Simulation summary

compound & symmetry & case & theory & remark & result \\
\hline
monoclinic ZrO2 & P21/c & La on Zr's site next to Sc on Zr's site, charge -1, spin 1/2, about C1 symmetry, nucleus: Sc with 7 O at 2.03 to 2.66 Å, part of the defect, 2.04 Å from the atom with the most spin & PBEsol on HSE06 geometries & this charge is never the stable one & ∫(ρ↑ − ρ↓) dV over the atom's Voronoi cell -0.008 electrons \\
monoclinic HfO$_2$(001) after amination, bearing bridging NH$_2$ at 3.8 nm⁻² and bridging OH at 3.8 nm⁻² & - & band of the O-H stretch of hydrogen-bonded OH bonded to two Hf and Mo (one mode per cell) at the reacting site after the step N-H* + MoO2Cl2 → N-MoO2Cl* + HCl, slab model with a cell area of 1.1 nm² & rev-vdW-DF2 & the product may have lower forms & average interatomic distance in the bonds that stretch 0.983 Å \\
Si(100)-(2×1):Br with one Br per dimer atom & - & etch step (*Si)2SiBr2 + HF(g) → (*Si)SiBr2F + *SiH (HF breaking the Si-Si back bond; once the site has reacted with 1 Br2), lateral cell size: 1.18 nm² & r²SCAN+rVV10 & not checked against measurements; includes the strain of a crowded layer; one ligand starts as a bridge to another atom & adsorption energy of the pre-reaction complex (negative if exothermic) -0.21 eV; E$_{rxn}$ (product minus isolated reactants) -0.75 eV; reaction energy E$_{rxn}$ of product formation at the best site located, referenced to infinitely separated reactants -1.69 eV \\
a-InGaZnO (In:Ga:Zn = 1:1:2) & - & In atom (bonded to 6 O; 3.90 Å from the defect) at an O vacancy holding one H (charge -1; as H on metal; the missing O was bonded to 1 Ga and 2 Zn; nearest metals Zn at 1.6 Å, Ga at 1.7 Å, Zn at 2.1 Å, Zn at 3.2 Å and Ga at 3.3 Å) & r²SCAN & such values missed their lab check, which had only other elements; a learned potential made the glass; it may ionize in a larger cell; metals trap two of the electrons, and in HSE06 such forms are almost never as stable as charge +1; the sign means little, as η is near 1 & ¹¹⁵In NMR quadrupolar coupling parameter C_Q 133 MHz; quadrupolar asymmetry 0.95 \\
Co & P6$_3$/mmc & F trapped at a vacancy, FM, F coordinated by 9 Co, including the vacancy formation energy, relative to F$_2$ gas & PBEsol on rescaled RPBE geometries & not checked against measurements & solution energy without ZPE correction 0.93 eV; E$_{sol}$ incl. RPBE ZPE 0.93 eV \\
SrF$_2$(111) slab & - & reaction Sr(CO)* + CO(g) → Sr(CO)2* at a top Sr atom (originally bonded to 7 F), in-plane supercell area: 1.29 nm2 & rev-vdW-DF2//r²SCAN+rVV10 & not checked against measurements; a state may be metastable & reaction energy of the ligand's uptake 1.62 eV \\
β-Ga2O3 & C2/m & Al on Ga's site next to a vacancy of O, on the Ga site with 6 O neighbours at a mean 2.00 Å and the O site with 3 Ga neighbours at a mean 1.87 Å, net spin 1 μB at charge +1 and 0 μB at charge 0, in a metastable form at charge +1 & HSE & one charge is never the lowest (negative U); the pair isn't bound at some charges; such values missed their lab check & E(q = +1, R$_{eq}$ of q = 0) − E(q = +1, R$_{eq}$ of q = +1) 1.26 eV; electron–phonon coupling strength (Huang–Rhys factor) in charge state +1, from the geometry of charge state 0 42; ħω_eff, charge state q = +1, along the +1/0 configuration coordinate 25 meV; E(q = 0, R$_{eq}$ of q = +1) − E(q = 0, R$_{eq}$ of q = 0) 1.41 eV; electron–phonon coupling strength (Huang–Rhys factor) in charge state 0, from the geometry of charge state +1 39; ħω_eff, charge state q = 0, along the +1/0 configuration coordinate 32 meV \\
a-InGaZnO (In:Ga:Zn = 3:1:2) & - & In atom (bonded to 6 O; 3.90 Å from the defect) at an O vacancy (charge +2; the missing O was bonded to 2 In and 1 Zn; nearest metals Zn at 2.2 Å, In at 2.3 Å, In at 2.4 Å, Zn at 2.7 Å and In at 3.0 Å) & r²SCAN & not checked against measurements; a learned potential made the glass; includes a lasting rearrangement of the glass; without the cell's charged background, about 0.2 eV higher per unit of positive charge; with the core hole its sign may differ & In 1s binding energy shift in the initial-state approximation, relative to the In mean in the pristine film -0.05 eV; In 1s binding energy shift in the initial-state approximation, relative to the same atom without the defect 0.30 eV \\